Formula & System & Theory & Zero-point energy E$_{ZP}$ [eV] \\
\hline
gaseous Et2S⁺ & doublet, cation of: diethyl sulfide & ωB97X-D3(BJ) & 3.609 \\